First-principles data

Q: What does HSE06 give for near-interface V_O in a HfO2/SiO2/Si(001) heterostructure (0.4 Å inside a-SiO2, from interface 3, the second interface of SiO2 with HfO2, site with 2 Hf + 1 Si neighbours) (remark: one site in one model; one charge is only metastable; this method missed its lab check)?
A: The thermodynamic transition level ε(+1/0) relative to the Si valence band maximum is -1.43 eV, the trap level depth Ec − Et for the +1/0 transition, relative to Ec of silicon is 2.56 eV, the ε(+1/0) − E_VBM, a-HfO2 is 1.78 eV, the (+1/0) charge transition level below the CBM of amorphous HfO2 is 3.77 eV, the ε(+1/0) − E_VBM, a-SiO2 is 2.42 eV and the (+1/0) charge transition level below the CBM of amorphous SiO2 is 5.06 eV.

Q: What does TASK give for a regular Si-Si bond with added H and F near the interface of Si4O5N2 on Si(001) (depth in Si = 1.0 Å, relative to interface 1) (remark: one site in one model; one charge is only metastable; the same calculation in HSE06 missed its lab check)?
A: The thermodynamic transition level ε(+2/0) relative to the Si valence band maximum is -0.40 eV.

Task: estimate the TASK result for N_Si in the vicinity of the SiO2/Si(001) interface (2.9 Å on the Si side of interface 2, site bonded to 4 Si atoms) (remark: one site in one model; the same calculation in HSE06 missed its lab check).
Answer: thermodynamic transition level ε(0/-1) relative to the Si valence band maximum 0.73 eV

Task: estimate the TASK result for an N-vacancy center plus extra O in the near-interface region of the Si3N4/Si(001) structure (2.1 Å from interface 1 on the amorphous Si3N4 side) (remark: one site in one model; includes a wider rearrangement of the stack; the defect moves or rebonds away from this site; the same calculation in HSE06 missed its lab check).
Answer: thermodynamic transition level ε(+1/-1) relative to the Si valence band maximum 0.23 eV